First-principles data

| compound | space group | case | theory | volume strain ε_V [%] |
|---|---|---|---|---|
| ZrCo6Ge3Si3 | #187 | under 6 GPa | r2SCAN | -2.793 |
| TiNbO4 | #115 | under 5 GPa | PBE | -3.279 |
| SnGeSb4Te8 | R-3m | at 1.5 GPa | rev-vdW-DF2 | -3.555 |
| 8H-ZnS | P63mc | at 4 GPa | PBEsol | -4.471 |
| SnP3 | R-3m | at 2 GPa | PBE | -4.535 |
| Sc2Ge2Te5 | #164 | under 4 GPa | rev-vdW-DF2 | -8.079 |
| La3Ti2N3O4 | #119 | under 12 GPa | PBEsol | -5.516 |
| D022 niobium trialuminide | - | under 3 GPa | PBE | -2.229 |
| InAl2 | #139 | under 8 GPa | PBEsol | -9.687 |
| Pt6GeSi2 | #157 | under 8 GPa | PBEsol | -3.678 |
| YSc2N3 | #164 | under 6 GPa | PBE | -3.043 |
| HfTa2C2Si | #164 | under 2.5 GPa | r2SCAN | -1.107 |
| MgInAlO4 | #160 | under 6 GPa | PBEsol | -3.284 |
| Ga3AlP4 | #160 | under 1.5 GPa | PBE | -1.821 |
| Lu2Sc2Si3 | #187 | under 8 GPa | PBEsol | -9.292 |
| distrontium rhodate | #139 | under 3 GPa | PBE | -2.261 |
| HfZr2GeO8 | #115 | under 4 GPa | PBEsol | -2.099 |
| SbCoS3 | #99 | under 7.5 GPa | PBEsol | -9.018 |
| Nb2W2Mo3 | R3m | at 5 GPa | PBEsol | -2.018 |
| Zr4In2BO | P-3m1 | at 8 GPa | PBEsol | -5.829 |
| CdIn2GeO6 | #187 | under 5 GPa | PBE | -4.431 |
| CdSnO2 | #129 | under 1 GPa | r2SCAN+D3(BJ) | -2.358 |
| 2H-tungsten diselenide | - | under 1.5 GPa | PBE+D3(BJ) | -2.626 |
| Mg5ZnO6 | #157 | under 20 GPa | PBEsol | -16.53 |
| BaAl4 | I4/mmm | at 4 GPa | r2SCAN | -6.297 |
| Sr2MgWO6 | I4/m | at 20 GPa | PBE | -11.04 |
| IrCo2Ga3 | P4/mmm | at 3 GPa | PBEsol | -1.361 |
| Ti2NbAlC2 | #156 | under 12 GPa | PBE | -6.045 |
| 1T-platinum diselenide | - | under 2 GPa | PBE+D3(BJ) | -2.840 |
| Pb2Hg2S3Se | #156 | under 4.5 GPa | PBEsol | -8.926 |
| NbMoN2 | #187 | under 10 GPa | PBEsol | -2.683 |
| beta-silicon nitride | - | under 2.5 GPa | PBEsol | -1.006 |